We ran GW (G0W0 from r²SCAN) on monoclinic HfZrSnS6 (Cm, no. 8) (+1% isotropic strain within the (001) plane) and found that its calculated minimum vertical band gap is 2.145 eV.

When Co2PtNiAlSi (I212121) (-1% biaxial strain in the (100) plane) is calculated with r²SCAN, the atomic volume is 13.2 Å³/atom.

When monoclinic Zn2Ge2P3Sb (C2, no. 5) is calculated with HSE, the calculated energy gap is 1.42 eV.

We ran r²SCAN on orthorhombic ZrCo2In (Immm, no. 71) and found that its N(E) within ~0.4 eV of EF is 0.763 states/eV per atom, its electron spin polarization in an energy window around EF is -13.98 %, its highest zone-center phonon frequency of the computed cell is 228.8 cm⁻¹ and its largest on-site spin moment is 0.925 μ_B.

We ran GGA-PBEsol on monoclinic barium trisulfide (C2/m, no. 12) and found that its E_form is -1.02 eV atom⁻¹.

When rhombohedral Sr7CaAs4 (R3m, no. 160) is calculated with GGA-PBEsol, the single-crystal elastic constant C33 is 20.79 GPa, the single-crystal elastic constant C44 is 3.70 GPa, the Poisson's ratio from the Hill-averaged bulk and shear moduli is 0.286, the polycrystalline longitudinal elastic wave velocity vl is 2.930 km/s, the S-wave velocity of the polycrystalline material is 1.605 km/s and the elastic Debye temperature θD is 153.4 K.

We ran LDA on CuSi2 (Fm-3m) and found that its N(E) within ~0.2 eV of EF is 0.361 states/eV per atom and its average Fermi velocity is 11.02 10⁵ m/s.

We ran HSE on tetragonal MgHgTe2 (P-4m2, no. 115) (-1% isotropic strain within the (001) plane) and found that its calculated energy gap is 1.37 eV.

We ran rVV10 on tetragonal Ag2LaPtGa (I4mm, no. 107) (with the lattice vectors of Mg2LaPtGa) and found that its N(E) within ~0.2 eV of EF is 0.459 states/eV per atom.

When BiGaSb2S6 (R3m) (on the lattice of BiInSb2S6) is calculated with SevenNet-l3i5+D3(BJ) (machine-learned potential) (remark: without LO-TO splitting), the highest phonon wavenumber at q = 0 (without LO–TO splitting) is 286 cm⁻¹.

When tetragonal La3Zn2Ga (P4/mmm, no. 123) is calculated with optB86b-vdW, the N(E) within ~0.4 eV of EF is 0.947 states/eV per atom.

We ran HSE on tetragonal Ir2CuZn (P4mm, no. 99) (-0.75% strain applied along the [100] axis) and found that its calculated energy gap is 0.00 eV.

When trigonal Ta3MoAl2C2 (P3m1, no. 156) is calculated with TM (remark: doubtful: it includes the strain energy of another functional's geometry), the E_form is -0.49 eV atom⁻¹.

We ran GFN1-xTB (tight binding) on tetragonal Pb3ZnSe4 (P4/mmm, no. 123) and found that its GH is 33.71 GPa, its polycrystalline Young's modulus (Hill) is 88.43 GPa, its single-crystal elastic constant C11 is 128.6 GPa, its single-crystal elastic constant C12 is 93.19 GPa, its single-crystal elastic constant C13 is 28.04 GPa and its single-crystal elastic constant C33 is 152.4 GPa.

We ran SevenNet-l3i5 (machine-learned potential) on CoAl5 (I4/mcm) and found that its softest optical mode frequency at q = 0 (negative if unstable) is 104.4 cm⁻¹.

We ran PET-OMAD-S (machine-learned potential) on trigonal MgScCu2Ga2 (P-3m1, no. 164) and found that its GH is 48.25 GPa, its polycrystalline Young's modulus (Hill) is 120.8 GPa, its single-crystal elastic constant C11 is 183.3 GPa, its single-crystal elastic constant C12 is 58.69 GPa, its single-crystal elastic constant C13 is 38.63 GPa and its single-crystal elastic constant C33 is 114.9 GPa.